Computed values

r2SCAN+rVV10 gives a single Ru adatom on Co(10-10) (remark: this method missed its lab check on metal adatoms) an adatom adsorption energy E_ads (gas-phase atom as zero, negative if bound) of -5.481 eV.